Calculated properties

## silicon, Ti at an interstitial site, charge +2, spin 1, about C3v symmetry, nucleus: Si with 4 Si at 2.34 to 2.42 Å and 1 Ti at 2.51 Å, 2.51 Å from the atom with the most spin
HSE results
local spin population from Voronoi analysis: 0.058 electrons
integrated s spin density inside the atomic PAW sphere: -0.001 electrons
p-orbital spin population in the atom's PAW sphere: 0.008 electrons
integrated d spin density inside the atomic PAW sphere: 0.004 electrons

## 4H-SiC (P63mc), W on Si's site, 4H polytype, charge 0, spin 1, on the quasi-cubic site of Si, about C3v symmetry, nucleus: W with 4 C at 2.02 to 2.07 Å, part of the defect and with the most spin
HSE results
local spin population from Voronoi analysis: 1.407 electrons
integrated s spin density inside the atomic PAW sphere: 0.106 electrons
integrated d spin density inside the atomic PAW sphere: 1.283 electrons
N_f↑ − N_f↓ in the atom's PAW sphere: -0.001 electrons

## monoclinic HfO2 (P21/c), La on Hf's site, charge 0, spin 1/2, about C1 symmetry, nucleus: Hf with 7 O at 2.02 to 2.29 Å, 3.89 Å from the atom with the most spin
PBEsol on HSE06 geometries results
local spin population from Voronoi analysis: 0.006 electrons

## low quartz (silica), complex of a native O interstitial and H at an interstitial site, charge 0, spin 1/2, about C1 symmetry, nucleus: Si with 5 O at 1.63 to 1.95 Å, 1.95 Å from the atom with the most spin
DD-PBE0 on HSE06 geometries results
local spin population from Voronoi analysis: -0.012 electrons